Simulation summary

the gas-phase dissociative ionization e⁻ + TaF2Cl3 → TaFCl3 + F⁺ + 2 e⁻ was studied in r2SCAN-D4//ωB97X-D3(BJ) (remark: not checked against measurements), where its thermochemical threshold at 0 K equals 23.25 eV.

Within ωB97X-D3(BJ), an intermediate of the gas-phase ligand exchange Ti(CH3)Cl3 + AlH3 → TiH(CH3)Cl2 + AlH2Cl (singlet, with both the old and the new bonds) is found to have an Al-Cl internuclear distance for the bond formed in going from reactants to products of 2.24 angstrom and an Al–Cl Mayer BO (bond made in the reaction) of 0.70.

Ir3Ge7 (No. 229) was studied in r2SCAN, where its unit cell dimension a equals 8.704 angstrom. As measured, Ir3Ge7 (Im-3m) has a = 8.735 Å (D8f).

Within B3LYP-D4/C-PCM with no outer waters, [VO2(H3PO4)(H2O)3]⁺ in aqueous solution (distorted octahedral, singlet, ligand bound by 1 phosphoryl O, protonated at phosphoryl O ×3; ligand, in any protonation state: phosphate) is found to have a maximum harmonic frequency ω_max of 3821 cm-1.

Ba-substituted perovskite SrTiO3 (5 Ba on Sr sites per 8 formula units) (single quasi-random supercell, zero stress) was studied in PBEsol (remark: not checked against measurements), where its total energy relative to the perovskite end members (0.375 SrTiO3 + 0.625 BaTiO3) equals 13.4 meV per formula unit.

Within RPBE//rev-vdW-DF2, Al(CH3)I2* dissociation to Al(CH3)I* + I* at the (110) surface of molybdenum (remark: a bond is so stretched that an adsorbate may be little more than its pieces; a pose with a barely broken bond is lower; the path may not begin at the reactant's pose) is found to have an activation barrier relative to the adsorbed reactant of 2.71 eV.

A surface Al atom (bonded to F and 3 O, and to F of the adsorbate; 3.5 Å below the adsorbate-free surface's top heavy atom) beside reacted MoF6 (turned into F6MoO (with O from the slab, on Al)) on amorphous Al2O3 with 7.2 F atoms/nm² (adsorption density 0.90 nm⁻²) was studied in r2SCAN+rVV10 (remark: one small patch, and a learned potential made the glass; the surface is metastable, as it has a lower form; other products may be lower), where its Al–F bond length equals 1.77 angstrom, its Al-O bond length (min) equals 1.80 angstrom, its longest Al-O bond distance equals 1.83 angstrom and its surface–adsorbate Al–F bond length equals 1.78 angstrom.

a freestanding (110)-oriented rutile TiO2 (P42/mnm) film 6 cation layers thick (clean surface) was studied in HSE06 on r2SCAN+rVV10 geometries (remark: this method missed its lab check; the k-mesh can miss a band edge), where its IE from the bulk valence band edge (two-face mean) equals 8.21 eV.

Within r2SCAN+rVV10, indium substituting for gallium at the 180-degree domain wall on (10-10) in wurtzite GaN (inversion boundary IDB* with zigzag structure, defect with q = 0, periodic wall area 99 Å² per defect) is found to have a shortest indium bond at the most stable domain-wall position of 2.10 angstrom, a Bader charge of In at its most stable site at the domain wall of 1.58 e, a distance from In to its nearest bonded neighbour in the preferred domain of 2.10 angstrom and a Bader charge on In in the energetically favored domain of 1.58 e.

Within B2GP-PLYP-D3(BJ)//ωB97X-D3(BJ), the gas-phase dissociative ionization e⁻ + RhCp(CO)(NMe3) → RhCp(NMe3)⁺ + CO + 2 e⁻ (remark: not checked against measurements) is found to have a thermochemical threshold at 0 K of 7.96 eV.

The reaction [C2H5O]* + Hf(NMe2)4 → NMe2* + [C2H5O]Hf(NMe2)3 (Hf(NMe2)4 = tetrakis(dimethylamido)hafnium) at a full inhibitor layer of ethanol (bound by EtOH + OH* → C2H5O* + H2O; 5.6 per nm²), less one molecule per cell, on Cu2O(100) model of the Cu native oxide, with 5.6 bridging OH sites per nm² (supercell area of 1.43 nm²) was studied in optB88-vdW//r2SCAN+rVV10 (remark: not checked against measurements; in the adsorbed product the ligand only bridges to the surface; other bonds change too), where its reaction energy to the adsorbed products, relative to the separated reactants equals 0.92 eV.

the reaction SiBrI3* → SiBrI2* + I* on Si-terminated NbSi2(10-12) was studied in harmonic transition-state theory on RPBE//rev-vdW-DF2 (remark: it probably has a faster way to split; the reactant is unbound in this method, so this means little), where its 200 °C forward rate constant, log10(k/s⁻¹) equals 12.1, its 300 °C forward rate constant, log10(k/s⁻¹) equals 12.1 and its 400 °C forward rate constant, log10(k/s⁻¹) equals 12.2.